First-principles data

[r2SCAN meta-GGA] Ru₂IrO₆ (space group P321): ħω_p = 0.96 eV, vF,rms = 1.12 ×10⁵ m/s, resistivity–mean free path product (ρλ) = 65.7 ×10⁻¹⁶ Ω m², lowest Drude plasma frequency = 0.88 eV, plasma frequency along the direction where it is highest = 1.09 eV, best-axis ρλ = 50.9 ×10⁻¹⁶ Ω m²
[r2SCAN meta-GGA] MgInCr₄Se₈ (space group F4̄3m): ħω_p = 1.67 eV, vF,rms = 2.20 ×10⁵ m/s, resistivity–mean free path product (ρλ) = 45.6 ×10⁻¹⁶ Ω m², spin polarization of the current = 44 %
[r²SCAN+rVV10] La8Ir3PtTe4 (space group R-3m): ħω_p = 3.37 eV, vF,rms = 4.04 ×10⁵ m/s, resistivity–mean free path product (ρλ) = 18.9 ×10⁻¹⁶ Ω m², lowest Drude plasma frequency = 3.29 eV, plasma frequency along the direction where it is highest = 3.52 eV, best-axis ρλ = 16.1 ×10⁻¹⁶ Ω m²
[r2SCAN meta-GGA] Rh₂Al (space group Cmcm): ħω_p = 4.58 eV, vF,rms = 4.09 ×10⁵ m/s, resistivity–mean free path product (ρλ) = 10.1 ×10⁻¹⁶ Ω m², lowest Drude plasma frequency = 3.55 eV, plasma frequency along the direction where it is highest = 5.26 eV, best-axis ρλ = 7.74 ×10⁻¹⁶ Ω m²
[r2SCAN meta-GGA] ZrNbIn₂ (space group P4/mmm): ħω_p = 4.63 eV, vF,rms = 6.29 ×10⁵ m/s, resistivity–mean free path product (ρλ) = 15.3 ×10⁻¹⁶ Ω m², lowest Drude plasma frequency = 4.27 eV, plasma frequency along the direction where it is highest = 4.80 eV, best-axis ρλ = 15.0 ×10⁻¹⁶ Ω m²
[r2SCAN meta-GGA] Mo₅Pt₃ (space group Cmmm): ħω_p = 4.88 eV, vF,rms = 4.61 ×10⁵ m/s, resistivity–mean free path product (ρλ) = 10.6 ×10⁻¹⁶ Ω m², lowest Drude plasma frequency = 4.13 eV, plasma frequency along the direction where it is highest = 5.32 eV, best-axis ρλ = 9.21 ×10⁻¹⁶ Ω m²
[r2SCAN meta-GGA] La2CuHfS5 (space group Cmc21): ħω_p = 2.20 eV, vF,rms = 4.62 ×10⁵ m/s, resistivity–mean free path product (ρλ) = 51.4 ×10⁻¹⁶ Ω m², lowest Drude plasma frequency = 0.57 eV, plasma frequency along the direction where it is highest = 3.31 eV, best-axis ρλ = 24.7 ×10⁻¹⁶ Ω m²
[r2SCAN meta-GGA] Ni3SiS4 (space group C2): ħω_p = 0.65 eV, vF,rms = 1.25 ×10⁵ m/s, resistivity–mean free path product (ρλ) = 162 ×10⁻¹⁶ Ω m², lowest Drude plasma frequency = 0.37 eV, plasma frequency along the direction where it is highest = 0.97 eV, best-axis ρλ = 81.9 ×10⁻¹⁶ Ω m²
[r2SCAN meta-GGA] BaAu (space group Pm-3m): ħω_p = 5.42 eV, vF,rms = 6.65 ×10⁵ m/s, resistivity–mean free path product (ρλ) = 11.6 ×10⁻¹⁶ Ω m²
[r2SCAN meta-GGA] B2 RuAl: ħω_p = 8.03 eV, vF,rms = 6.50 ×10⁵ m/s, resistivity–mean free path product (ρλ) = 5.57 ×10⁻¹⁶ Ω m²
[r2SCAN meta-GGA] Ba₂AgAu₆Si (space group R3̄m): ħω_p = 4.17 eV, vF,rms = 6.33 ×10⁵ m/s, resistivity–mean free path product (ρλ) = 19.0 ×10⁻¹⁶ Ω m², lowest Drude plasma frequency = 2.82 eV, plasma frequency along the direction where it is highest = 4.70 eV, best-axis ρλ = 15.2 ×10⁻¹⁶ Ω m²
[r2SCAN meta-GGA] Ca₂FeNi₃Ge₄ (space group P4̄m2): ħω_p = 2.85 eV, vF,rms = 3.30 ×10⁵ m/s, resistivity–mean free path product (ρλ) = 22.0 ×10⁻¹⁶ Ω m², lowest Drude plasma frequency = 1.66 eV, plasma frequency along the direction where it is highest = 3.29 eV, best-axis ρλ = 17.0 ×10⁻¹⁶ Ω m²